| Formula | Space group | Case | experimental value | Theory | Remark | Result |
|---|---|---|---|---|---|---|
| double perovskite CoSr2TeO6 | - | - | - | r²SCAN+U | - | crystallographic density Dx 6.02 g/cc; energy above the convex hull of competing phases -42 meV/atom |
| Zr5HfN4 | C2/m | interstitial Be atom | - | r2SCAN meta-GGA | - | Be binding energy (one added atom) -0.58 eV; volume change on inserting one Be atom 8.9 Å^3; net spin moment change of the simulation cell after inserting one beryllium atom 0.00 μ_B |
| Fe7Co4Ga | P4/mmm | (112) surface | - | r2SCAN meta-GGA | - | surface energy γ 2.60 J m⁻² |
| CuSb(11-21) slab | P6_3/mmc | - | - | DFT (PBEsol) | - | vacuum work function 4.47 eV |
| D03-ordered CoFe3 | - | - | - | r2SCAN meta-GGA | - | surface energy of the most stable facet and termination 2.60 J m⁻²; work function ϕ of the energetically favoured termination of the easiest-to-form crystal face 4.89 eV |
| CaMnO3 | Pnma | - | - | r²SCAN+U+rVV10 | - | volume per atom 10.2 Å³ per atom |
| Al3NiZr2(10-11) slab | R-3m | - | - | r²SCAN+rVV10 | - | surface energy γ 2.08 J m⁻² |
| ZnIr4La2Ge3 | P-4m2 | - | - | r2SCAN meta-GGA | - | crystallographic density Dx 11.86 g/cc; energy above the convex hull of competing phases -9 meV/atom; E_coh per atom 5.77 eV/atom; DOS at EF 0.61 per eV per atom |
| B2 RhAl | Pm-3m | - | - | r2SCAN meta-GGA | - | shear modulus 117 GPa; Young's modulus E 297 GPa |
| SnNiTeO6 | P-31c | neutral vacant O site | - | r²SCAN+U | - | total magnetic moment difference (cell with one vacancy minus perfect cell) 0.00 μ_B |
| TiLaTlO4 | P4/nmm | - | - | HSE06 hybrid DFT | - | computed band gap 3.57 eV |
| Ir3Ni4 | I4/mmm | - | - | r2SCAN meta-GGA | the magnetic order is undecided | largest atomic magnetic moment 0.87 μ_B; magnetization 0.00 T; absolute spin polarisation at the Fermi level 0.00 %; FM stabilisation energy against the most favourable competing order -4 meV per magnetic atom |
| Ti2Tb2O7 | Fd-3m | - | - | HSE06 hybrid DFT | 4f moments left out | net spin moment 0.00 μ_B/atom |
| Bi24OsAs7S48 | P1 | - | - | r²SCAN+rVV10 | the magnetic order is undecided | largest atomic magnetic moment 0.44 μ_B; magnetization 0.01 T; FM stabilisation energy against the most favourable competing order 0.0 meV per magnetic atom |
| CaAl2As2O7 | R-3c | - | - | r2SCAN meta-GGA | - | ΔEf -2.51 eV/atom |
| distorted 1T-NbTe2 | - | - | density = 7.6 g/cm³ | r2SCAN meta-GGA | - | crystallographic density Dx 6.95 g/cc; energy above the convex hull of competing phases 8 meV/atom; E_coh per atom 4.20 eV/atom; DOS at EF 0.39 per eV per atom |